Task: estimate the r2SCAN meta-GGA result for Nb5Cr in Cmmm.
Answer: atomic volume 17.0 Å³/atom

Q: What does r2SCAN meta-GGA give for Ca4PBr5 in C2/m?
A: The E_f is -2.22 eV per atom.

Q: What does PET-MAD-S 1.6 (machine-learned potential) give for MgCd3SeTe3 in Pmm2 (uniaxially strained by -1% along [010])?
A: The atomic volume is 32.9 Å³/atom.

Task: estimate the r2SCAN meta-GGA result for HfCr5Ga2 in P-4m2.
Answer: atomic volume 13.2 Å³/atom

Q: What does WC give for Hf2ZrVN4 in P3m1 (same cell size and shape as Hf2ZrTaN4)?
A: The density of states N(E) averaged over approximately E_F ± 0.2 eV is 0.506 states/eV per atom.

Q: What does SCAN+rVV10 give for ZrSnS2Te2 in P3m1?
A: The E_f is -0.79 eV per atom.

Q: What does PBEsol+DMFT give for Fe2PbO4 in Fd-3m (remark: not the ground state)?
A: The largest screened d-shell local moment in the paramagnetic phase is 4.765 μ_B and the largest unscreened (instantaneous) d-shell local moment is 4.787 μ_B.

Q: What does HLE17 give for Sn4SSeTe2 in Pm?
A: The directionally averaged hole effective mass (harmonic mean) is 0.299 m_e.